Crystal & Symmetry & System & Theory & Remark & Result \\
\hline
MnCl₄ & No. 15 & - & rVV10 & - & highest spin magnetic moment among all atomic sites 2.602 μ_B \\
PtIn₆ & No. 123 & neutral Pt vacancy defect (Vac_{Pt}), 28-atom supercell, Pt-rich conditions & r2SCAN & - & ΔE_f 1.5 eV \\
Sc₄ZrN₅ & No. 71 & (010) facet, 4.5 Å thick film & PET-MAD-S 1.6 (machine-learned potential) & - & surface energy γ 1.5 J m-2 \\
Cu₂GeS₃ & No. 44 & B dopant on a Ge site (B_{Ge}), site fraction 1/5 & LDA & - & near-Fermi-level density of states (DOS, window half-width ≈ 0.4 eV) 0.222 states/eV per atom \\
BaO₄ & No. 15 & (100) facet, 4.9 Å thick film & vdW-DF-cx & - & VBM depth below vacuum 4.4 eV \\
Zr₄C₂N & No. 65 & - & r2SCAN & - & unit-cell edge length a 6.668 Å; b lattice parameter 9.243 Å; unit cell dimension c 3.314 Å; density 6.551 g/cm³; mean distance to the closest neighbouring atom 2.290 Å; avg. distance from N to its 6 NNs 2.281 Å \\
MoPt₄ & No. 139 & - & r2SCAN & - & mean atomic volume 15 Å³ per atom \\
Cu2ZnSiTe2Se2 & P1 & - & rMS-RPBEl & doubtful: it includes the strain energy of another functional's geometry & formation energy from the elements -0.2 eV atom⁻¹ \\
FeCoPt2 & I4/mmm & neutral Co-on-Fe antisite, 32-atom cell & PBEsol & - & near-Fermi-level density of states (DOS, window half-width ≈ 0.4 eV) 0.923 states/eV per atom; spin polarization near the Fermi level -46.75 %; total spin moment m_s of the cell 43.53 μ_B; highest spin magnetic moment among all atomic sites 3.024 μ_B \\
BaAgGa₃ & No. 107 & - & PBEsol & - & c33 85.88 GPa; c44 36.65 GPa; polycrystalline Poisson's ratio ν (Hill average) 0.289; speed of sound (longitudinal, polycrystalline) 3.728 km s⁻¹; isotropic aggregate V_S 2.031 km s⁻¹; Debye temperature (elastic) 239.8 K \\
LaNiGe & No. 194 & (11-20) facet, 6.2 Å thick film & HSE06 & doubtful: it includes the strain energy of another functional's geometry & surface energy γ 1.3 J m-2 \\
ZrS₂ & No. 186 & Sb dopant on a Zr site (Sb_{Zr}), site fraction 1/8 & r2SCAN+D3(BJ) & - & unit-cell edge length a 3.691 Å; unit cell dimension c 11.78 Å; mean dopant-site bond length (CN = 6) 2.585 Å; volume change per atom 0.614 % \\